DFT results

With optB88-vdW, we obtain for Ca2In2Bi3 (C2/m) (remark: doubtful: it includes the strain energy of another functional's geometry) a formation enthalpy of -0.4 eV per atom.

Calculations on a sheet of WSnS4 (Pmmn) (1 layer) with rVV10 yield a formation enthalpy of -0.3 eV per atom.

Calculations on Li7Mg5Ni4Ag2 (Cm) with GGA-PBEsol yield a formation enthalpy of 0.0 eV per atom.

With r²SCAN, we obtain for trigonal GaAl2N2P (P3m1) a formation enthalpy of -0.8 eV per atom.

Calculations on MgAu4CuAl2 (R-3m) with vdW-DF3-opt1 (remark: doubtful: it includes the strain energy of another functional's geometry) yield a formation enthalpy of -0.4 eV per atom.

With r²SCAN, we obtain for rhombohedral Co2Ni4Al9 (R3) a formation enthalpy of -0.6 eV per atom.

With r²SCAN, we obtain for rhombohedral BaPdCuSi (R3m) a formation enthalpy of -0.5 eV per atom.

With MACE-MPA-0 (machine-learned potential), we obtain for rhombohedral RhCoPt2 (R-3m) a formation enthalpy of 0.0 eV per atom.

Calculations on hexagonal HfTiSn (P-62m) with BLYP (remark: doubtful: it includes the strain energy of another functional's geometry) yield a formation enthalpy of -0.1 eV per atom.

With r²SCAN, we obtain for monoclinic LaY2Sc3O9 (Cm) a formation enthalpy of -3.8 eV per atom.

Calculations on rhombohedral thallium(I) hexafluoroarsenate (R-3) with GGA-PBEsol yield a formation enthalpy of -2.1 eV per atom.

With r²SCAN, we obtain for tetragonal Ta4Ru2NiPdSn4 (I-4) a formation enthalpy of -0.3 eV per atom.

Calculations on monoclinic CaAgO2 (C2/m) with LDA (remark: doubtful: it includes the strain energy of another functional's geometry) yield a formation enthalpy of -1.8 eV per atom.

With r²SCAN-L, we obtain for triclinic Na2Te2AsPO10 (P1) (remark: doubtful: it includes the strain energy of another functional's geometry) a formation enthalpy of -1.6 eV per atom.

With GGA-PBEsol, we obtain for BeZnTe2 (P3m1) a formation enthalpy of -0.3 eV per atom.

With GGA-PBEsol, we obtain for trigonal AuAgCuIn (P3m1) a formation enthalpy of 0.1 eV per atom.

Calculations on Cd4HgS4Te (Cm) with LDA (remark: doubtful: it includes the strain energy of another functional's geometry) yield a formation enthalpy of -0.5 eV per atom.

Calculations on orthorhombic RbAlSe2 (Ama2) with GGA-PBEsol yield a formation enthalpy of -1.1 eV per atom.

With r²SCAN, we obtain for monoclinic Pb3GeSi4C4Sn4 (C2) a formation enthalpy of 0.6 eV per atom.

Calculations on monoclinic AlIn7P2Sb6 (Pm) with PET-OMat-S (machine-learned potential) yield a formation enthalpy of -0.1 eV per atom.

With rVV10, we obtain for triclinic SnPbCd2Br4I4 (P-1) (remark: doubtful: it relaxed to a cell whose proportions differ from the given one's by over 8%) a formation enthalpy of -1.0 eV per atom.

With r²SCAN, we obtain for orthorhombic YAsS (Pnma) a formation enthalpy of -1.8 eV per atom.

Calculations on tetragonal YAgS2 (P-421m) with r²SCAN yield a formation enthalpy of -1.6 eV per atom.

Calculations on RbAu3Se2 (P-3m1) with r²SCAN yield a formation enthalpy of -0.5 eV per atom.

Calculations on SrAu2AgGe (Imm2) with r²SCAN yield a formation enthalpy of -0.5 eV per atom.

Calculations on Cu2SiS2Se (Imm2) with HSE yield a formation enthalpy of -0.5 eV per atom.

With MACE-MPA-0 (machine-learned potential), we obtain for monoclinic Mn5Co2 (C2/c) a formation enthalpy of -0.1 eV per atom.

Calculations on tetragonal Ba2Au4AlGe3 (P-4m2) with vdW-DF3-opt2 (remark: doubtful: it includes the strain energy of another functional's geometry) yield a formation enthalpy of -0.6 eV per atom.

Calculations on rhombohedral BaBiO3 (R-3) with HSE yield a formation enthalpy of -1.8 eV per atom.

With LDA, we obtain for tetragonal TiPdAu (I4mm) (remark: doubtful: it includes the strain energy of another functional's geometry) a formation enthalpy of -0.6 eV per atom.

Calculations on orthorhombic HfW2TiO8 (Cmm2) with GGA-PBEsol yield a formation enthalpy of -2.6 eV per atom.

Calculations on Zr2VSe6 (R-3) with r²SCAN+D3(BJ) yield a formation enthalpy of -1.3 eV per atom.